| compound | symmetry | theory | result | experiment |
|---|---|---|---|---|
| K2BaThTe4 | P2/m, monoclinic | r2SCAN+rVV10 shifted to the HSE06 gap | refractive index at 589 nm (at 35° from c) 2.52; refractive index at 589 nm (along b) 2.76; refractive index at 589 nm (at 16° from a) 2.77 | - |
| SrCrThN4 | P21/m, monoclinic | r2SCAN shifted to the HSE06 gap | refractive index at 589 nm (nearly perpendicular to the ab plane) 2.57; refractive index at 589 nm (along b) 2.67; refractive index at 589 nm (at 4° from a) 2.88 | - |
| NaCaP3O9 | P-1, triclinic | r2SCAN shifted to the HSE06 gap | refractive index at 589 nm (at 31° from a) 1.58; refractive index at 589 nm (at 38° from c) 1.59; refractive index at 589 nm (at 39° from b) 1.60 | - |
| MnS2 | P21/m, monoclinic | r2SCAN+rVV10 shifted to the HSE06 gap | refractive index at 589 nm (along b) 3.48; refractive index at 589 nm (perpendicular to the ab plane) 3.50; refractive index at 589 nm (along a) 4.58 | MnS2 (hauerite, Pa-3): refractive index = 2.69 (single crystal, at 671 nm, lithium light) |
| BaZnOTe | P3m1, trigonal | r2SCAN+rVV10 shifted to the HSE06 gap | refractive index at 589 nm (across c) 2.67; refractive index at 589 nm (along c) 2.27 | - |
| SiHTe | C2/m | r2SCAN+rVV10 shifted to the HSE06 gap | refractive index at 589 nm (at 16° from a) 2.07; refractive index at 589 nm (at 23° from c) 2.55; refractive index at 589 nm (along b) 2.83 | - |
| C6H6BNO4 | P21/c, monoclinic | r2SCAN+rVV10 shifted to the HSE06 gap | refractive index at 589 nm (at 30° from a) 1.64; refractive index at 589 nm (along b) 1.87; refractive index at 589 nm (at 42° from c) 2.06 | - |
| K3LiCu2F9 | P-3m1, trigonal | r2SCAN shifted to the HSE06 gap | refractive index at 589 nm (across c) 2.01; refractive index at 589 nm (along c) 1.87 | - |